formula & space group & case & method & remark & result \\
\hline
SrPdTe & F-43m, cubic & - & r²SCAN & - & formation energy -1.2 eV/atom \\
wurtzite ZnS & - & uniaxial strain ε = -4.5% along [1-100] & PET-OMAD-S+D3(BJ) (machine-learned potential) & - & energy relative to the unstrained cell 10.99 meV/atom; uniaxial stress, positive in tension -3.960 GPa \\
TaW$_{4}$ & I4/mmm, tetragonal & - & HSE & doubtful: it includes the strain energy of another functional's geometry & formation energy -0.1 eV/atom \\
AlPSSe$_{3}$ & P1, triclinic & - & r²SCAN & - & lattice constant a 5.799 Å; lattice constant b 5.892 Å; lattice constant c 6.087 Å; density 3.502 g/cm³; mean distance to the nearest neighbour 2.178 Å \\
RbNaCd$_{2}$P$_{2}$ & P4mm, tetragonal & - & r²SCAN & - & density 4.182 g/cm³; mean distance to the nearest neighbour 2.905 Å; lattice constant a 4.392 Å; lattice constant c 8.135 Å; mean distance from the Cd site to its 4 nearest neighbours 2.720 Å \\
Si$_{3}$C & C2/m, monoclinic & biaxially strained by +1.5% in the (001) plane & PET-OMat-S (machine-learned potential) & without LO-TO splitting & highest zone-center phonon 642 cm-1 \\
Mg$_{2}$SnGeAs$_{4}$ & I-4, tetragonal & - & MGGAC & - & hole mass (harmonic mean over directions) 0.312 m_e \\
K$_{2}$RbTlI$_{4}$ & P2/m, monoclinic & - & GGA-PBEsol & doubtful & hole mass (harmonic mean over directions) 1.977 m_e \\
Ag$_{2}$HgSiS$_{2}$Se$_{2}$ & C2, monoclinic & - & r²SCAN & - & electron effective mass 0.16 m_e \\
Y3RhZn2 & P4/mmm & - & HSE & - & volume 22 Å³/atom \\
CaLaZr$_{2}$O$_{6}$ & R32, rhombohedral & - & MS-PBEl & - & volume 14 Å³/atom \\
layered perovskite NaLaTiO$_{4}$ & - & - & MACE-MPA-0 (machine-learned potential) & - & formation energy -3.1 eV/atom \\